DFT results

orthorhombic MoCr₂Si₆ (No. 21), +1% biaxial strain in the (001) plane by DFT-PBE → calculated minimum direct band gap 0.364 eV